Cu on the Pd(100) seed (0.05 ML/s deposition at 285 K); VASP (PBE); step-descent barrier: 0.515 eV; log₁₀ of the island number density in cm⁻²: 13.44; seed-layer fraction not covered at 1 monolayers: 11.2 %; fraction exchanged into the seed: 0.0 %
Au on the Pd(100) seed (−2% strain, 0.5 ML/s deposition at 380 K); VASP (PBE); step-descent barrier: 0.488 eV; log₁₀ of the island number density in cm⁻²: 12.42; seed-layer fraction not covered at 1 monolayers: 1.66 %; fraction exchanged into the seed: 0.0 %